Calculated properties

Na3BN2 [P21/c, monoclinic], neutral native nitrogen interstitial, supercell of 24 atoms by WC → net spin moment of the cell 1 μB, largest spin moment on one atom 0.429 μB
NbTaSi2 [Pmm2], As substituting for Si (next to 2 Nb, 6 Si and 4 Ta), 25% As by LAK → density of states within about 0.4 eV of the Fermi level 0.462 states/eV per atom
Ti3CN2 [C2/m, monoclinic] by SevenNet-l3i5 (machine-learned potential) → formation energy -1.51 eV/atom
Al2PAs [R3m] by DFT-PBEsol → bulk modulus 79 GPa
CoAgSb2 [P-3m1] by DFT (LDA) → elastic constant C13 81.15 GPa, elastic constant C33 161.4 GPa, elastic constant C44 43.60 GPa, Poisson's ratio (Hill average) 0.341, longitudinal speed of sound in a polycrystal 4.271 km/s, transverse speed of sound in a polycrystal 2.100 km/s
SnPb2Ge3Se6, sheet by DFT-PBE (remark: doubtful) → electron affinity 4.12 eV
NbVO4 [F222, orthorhombic] by DFT (LDA) → volume 11.6 Å³/atom
ordered Ge0.5Si2.5N4 [I-4, tetragonal], neutral germanium-on-silicon antisite (site 1 of 2), supercell of 28 atoms by DFT-PBEsol → mean outward shift of the defect site's first shell of neighbours 0.087 Å, largest shift of a host atom 0.092 Å
ordered Sn0.5Si0.5O2(010) [Cmmm, orthorhombic], t_film = 9.8 Å by HSE06@PBE → calculated band gap 2.88 eV
Ga3Nb3N8 [Pm] by SevenNet-l3i5 (machine-learned potential) → formation energy -0.53 eV/atom
L12 PdNi3(111), t_film = 8.4 Å by CHGNet 0.3.0 (machine-learned potential) → surface energy 1.39 J/m2
CoPdNi(11-20) [P3m1, trigonal], t_film = 6.5 Å by DFT (r2SCAN) → calculated band gap 0.00 eV
ordered Hf0.5Ti0.5N [C2/m, monoclinic], tungsten on the hafnium site, 25% W substitution by DFT-PBEsol → lattice constant a 10.15 Å, lattice constant b 3.069 Å, lattice constant c 5.324 Å, mean distance from the doped site to its 6 nearest neighbours 2.190 Å, change in volume per atom -2.017 %
CaFCl [P63/mmc], neutral H interstitial, 24-atom cell, from the pure elements by PBE+D3 → formation energy 2.41 eV
rock-salt LuBi(001) [Fm-3m, cubic], t_film = 9.2 Å by optB86b-vdW (remark: doubtful: it includes the strain energy of another functional's geometry) → surface energy 0.69 J/m2
Ge3As4 [P-43m, cubic] by DFT (r2SCAN) → shear modulus (Hill average) 35.36 GPa, Young's modulus (Hill average) 87.57 GPa, elastic constant C11 92.24 GPa, elastic constant C12 37.60 GPa, elastic constant C44 42.01 GPa, Poisson's ratio (Hill average) 0.238